Computed values

When PbGa2O4 [Ama2] (temperature: 200) is calculated with r2SCAN, the four-phonon contribution to the total scattering rate of heat-carrying phonons at 200 K (BTE, r2SCAN) is 29 % and the Λ at κ_cum/κL = 0.5 (r2SCAN phonon BTE, 200 K) is 6.0 nm.
When Ca6PbSBr6Cl6 [R-3] (temperature: 200) is calculated with r2SCAN, the four-phonon contribution to the total scattering rate of heat-carrying phonons at 200 K (BTE, r2SCAN) is 9 % and the Λ at κ_cum/κL = 0.5 (r2SCAN phonon BTE, 200 K) is 26.3 nm.